Computed values

compound, space group, case, functional, calculated bandgap [eV]
Ti4TaAl5 intermetallic, P4/mmm, "(110)-oriented surface, 5.9 Å thick film", DFT-PBEsol, 0.0